| formula | space group | system | method | remark | isotropic ³¹P hyperfine coupling a [MHz] | axial ³¹P hyperfine coupling b (A∥ = a + 2b) [MHz] |
|---|---|---|---|---|---|---|
| zinc-blende GaP | F-43m | substitutional Sn impurity at the P site, charge 0, spin 1/2, about C1 symmetry, nucleus: P with 4 Ga at 2.35 to 2.37 Å, 3.84 Å from the atom with the most spin | r²SCAN on HSE06 geometries | the isotropic part lacks core polarization | 43.1 | 16.8 |